Calculated properties

When orthorhombic Ra2AuO3 [Immm] is calculated with BEEF-vdW, the density of states within about 0.2 eV of the Fermi level is 0.078 states/eV per atom.
We ran r²SCAN on monoclinic Sr3CaPd2Ni2As8 [Cm] and found that its formation energy is -0.83 eV per atom.
We ran rev-vdW-DF2 on a neutral missing copper atom in tetragonal CaCuBN [P4/nmm] (32-atom cell) and found that its density of states within about 0.4 eV of the Fermi level is 0.276 states/eV per atom.
We ran r²SCAN on a neutral missing aluminum atom (6-fold site) in trigonal Ir2Al3 [P-3m1] (45-atom cell, Al-rich) and found that its formation energy is 3.25 eV.
When the orthorhombic In2SeS (110) surface [Pmn21] (7.6 Å film) is calculated with PBEsol, the electron affinity is 4.64 eV.
When monoclinic Ga2GeO5 [C2/c] is calculated with MACE-MPA-0 (machine-learned potential), the shear modulus (Hill average) is 58.27 GPa, the Young's modulus (Hill average) is 154.2 GPa, the Poisson's ratio (Hill average) is 0.323, the longitudinal speed of sound in a polycrystal is 6.480 km/s, the transverse speed of sound in a polycrystal is 3.316 km/s and the elastic Debye temperature is 490.8 K.
When monoclinic Fe9Al2In10 [C2] is calculated with PBEsol, the formation energy is 0.06 eV per atom.
We ran PBEsol on lanthanum at the gadolinium position in cubic Gd2Ti2O7 [Fd-3m] (1 in 8) and found that its net spin moment of the cell is 49 μB and its largest spin moment on one atom is 6.749 μB.
When phosphorus at the sulfur position (site 2 of 3) in orthorhombic Cd6S5Se [C222] (1 in 10) is calculated with HSE06 (remark: doubtful), the net spin moment of the cell is 0.999 μB and the largest spin moment on one atom is 0.265 μB.
We ran PBEsol on hexagonal Pt2Te [P63/mmc] and found that its formation energy is -0.16 eV per atom.
When monoclinic Cs4RhO4 [C2/m] is calculated with AM05, the magnetic moment is 0.33 μB per atom.
When monoclinic Y6P5As [C2/m] is calculated with PBEsol, the bulk modulus is 90 GPa.
We ran HSE06 on phosphorus at the selenium position (next to 2 Ge, 3 Li and 1 Zr) in monoclinic Li2GeZrSe4 [P2/m] (25% P) and found that its calculated gap between filled and empty levels is 0.000 eV.
We ran HSE06 on bismuth at the zirconium position (8-fold site) in Mn5Si3-type Zr5Si3 [P63/mcm] (1 in 20) and found that its substitution energy is 3.31 eV.
We ran AM05 on the rhombohedral LuCuO2 (11-20) surface [R-3m] (3.4 Å film) and found that its ionization energy is 4.85 eV.
When the orthorhombic Hf2PdSi2 (100) surface [Immm] (3.8 Å film) is calculated with SevenNet-l3i5 (machine-learned potential), the surface energy is 1.93 J/m².
We ran HSEsol+SOC on a two-dimensional (2D) nanosheet of monoclinic Bi3InSb2Te9 [Cm] (1 layer) (remark: doubtful) and found that its ionization energy is 5.38 eV.
When calcium at the strontium position in tetragonal SrZn2Al6 [P4/mmm] (1 in 4) is calculated with optB88-vdW (remark: doubtful), the density of states within about 0.4 eV of the Fermi level is 0.403 states/eV per atom.
We ran r²SCAN on ZrNb2Pt [Ama2] and found that its mean distance from Zr to its 14 nearest neighbours is 3.058 Å.
We ran optB88-vdW on triclinic CoCuAu4Sn8 [P-1] (remark: doubtful: it includes the strain energy of another functional's geometry) and found that its formation energy is -0.14 eV per atom.
We ran r²SCAN on zinc at the silicon position in orthorhombic Sc5Si2Bi [Fmmm] (1 in 8) and found that its substitution energy is 1.12 eV.
When the (001) surface of MnCo5Ga6 [Immm] (6.0 Å film) is calculated with r²SCAN (remark: doubtful), the surface energy is 1.39 J/m².
When Cs4Ca2Cl4IBr3 [Amm2] is calculated with PBEsol, the formation energy is -2.15 eV per atom.
We ran GAM on the hexagonal Ru5Ni3 (11-20) surface [P-6m2] (5.3 Å film) and found that its work function is 4.26 eV.